First-principles data

Calculations on one adsorbed Ta atom on an Ru(10-10) substrate with transition-state theory on r2SCAN+rVV10 with PBEsol's prefactor (remark: this method missed its lab check on barriers; the slab's magnetism may be an artefact; the prefactor is assumed, and may be tenfold off) yield a surface exchange rate per path for the adatom at 25 °C of 1.5e-18 s⁻¹, a surface exchange rate per path for the adatom at 100 °C of 2e-12 s⁻¹, a surface exchange rate per path for the adatom at 250 °C of 1.8e-05 s⁻¹ and a surface exchange rate per path for the adatom at 400 °C of 0.14 s⁻¹.

Calculations on an isolated Ag adatom on 2 ML of pseudomorphic Ag on Mo(110) with transition-state theory on RPBE with r2SCAN+rVV10's prefactor (remark: not checked against measurements; the search for paths was incomplete; a lower route may have been missed; the added element's arrangement is assumed; the prefactor is assumed, and may be tenfold off) yield a surface exchange rate per path for the adatom at 25 °C of 12000 s⁻¹, a surface exchange rate per path for the adatom at 100 °C of 530000 s⁻¹, a surface exchange rate per path for the adatom at 250 °C of 4.1e+07 s⁻¹ and a surface exchange rate per path for the adatom at 400 °C of 4.5e+08 s⁻¹.

Calculations on a single Co adatom on Al(111) under 1.5% of biaxial tension with transition-state theory on RPBE (remark: not checked against measurements; a lower route may have been missed; the adatom is metastable, as it's lower once it enters or rearranges the surface; functionals disagree on its spin; the prefactor is assumed, and may be tenfold off; only a scale, as the barrier is under 3 kT) yield a surface exchange rate per path for the adatom at 25 °C of 5.3e+12 s⁻¹, a surface exchange rate per path for the adatom at 100 °C of 6.9e+12 s⁻¹, a surface exchange rate per path for the adatom at 250 °C of 1e+13 s⁻¹ and a surface exchange rate per path for the adatom at 400 °C of 1.3e+13 s⁻¹.

Calculations on a single Pd adatom on Cu(100) with transition-state theory on PBEsol with r2SCAN+rVV10's prefactor (remark: the same calculation in r2SCAN+rVV10 missed its lab check on barriers; the prefactor is assumed, and may be tenfold off) yield a surface exchange rate per path for the adatom at 25 °C of 0.00036 s⁻¹, a surface exchange rate per path for the adatom at 100 °C of 0.57 s⁻¹, a surface exchange rate per path for the adatom at 250 °C of 2500 s⁻¹ and a surface exchange rate per path for the adatom at 400 °C of 270000 s⁻¹.

Calculations on one adsorbed Ir atom on a (111)-oriented Au substrate compressed by 3% along both in-plane directions with transition-state theory on r2SCAN+rVV10 (remark: not checked against measurements; functionals disagree on its spin; the prefactor is assumed, and may be tenfold off) yield a surface exchange rate per path for the adatom at 25 °C of 130 s⁻¹, a surface exchange rate per path for the adatom at 100 °C of 15000 s⁻¹, a surface exchange rate per path for the adatom at 250 °C of 3.7e+06 s⁻¹ and a surface exchange rate per path for the adatom at 400 °C of 7.6e+07 s⁻¹.

Calculations on a single Si adatom on Ir(100) with transition-state theory on PBEsol with r2SCAN+rVV10's prefactor (remark: the same calculation in r2SCAN+rVV10 missed its lab check on barriers; the prefactor is assumed, and may be tenfold off) yield a surface exchange rate per path for the adatom at 25 °C of 1.3e-10 s⁻¹, a surface exchange rate per path for the adatom at 100 °C of 5e-06 s⁻¹, a surface exchange rate per path for the adatom at 250 °C of 0.84 s⁻¹ and a surface exchange rate per path for the adatom at 400 °C of 670 s⁻¹.